Simulation summary

Calculations on NaTh4Ni4 (Pmmn) (non-spin-polarized) with r²SCAN+rVV10 yield a volume per atom of 22.8 A^3/atom.

Calculations on Ho2CF2 (P-3m1) with r²SCAN yield a volume per atom of 14.4 A^3/atom.

Calculations on Rb2BaCaF6 (P21) with r²SCAN yield a volume per atom of 20.1 A^3/atom.

With r²SCAN+rVV10, we obtain for Nb2Sn5 (P-1) a volume per atom of 22.9 A^3/atom.